Computed values

At the optB88-vdW//rev-vdW-DF2 level, the CCHCHCHCO* fragmentation step giving CHCHCHC* + CO* on an Rh(100) slab (remark: the same calculation in rev-vdW-DF2 missed its lab check) shows an E_a from the adsorbed reactant of 0.38 eV.